First-principles data

- wurtzite gallium nitride, lithium at an interstitial site, charge state +1: HSE06 interatomic separation r(Li-N) for the 3 N atoms closest to Li 1.95 Å, longitudinal force constant Φ_L(Li–N) for the 3 N atoms nearest to Li 2.7 eV/Å², interatomic separation r(Li-Ga) for the 3 Ga atoms closest to Li 2.32 Å, longitudinal force constant Φ_L(Li–Ga) for the 3 Ga atoms nearest to Li 4.4 eV/Å², d(Li–Ga) for the 4th–6th nearest Ga atoms 2.39 Å, Li–Ga stretching force constant for the 4th to 6th nearest Ga atoms 3.5 eV/Å²